Computed values

Formula; Space group; Theory; Result
CdMg7S6Se2; P3m1, No. 156; PBEsol; volume per atom 24 Å^3/atom
Li4RuO4; I4/m, No. 87; BEEF-vdW; enthalpy of formation -1.7 eV per atom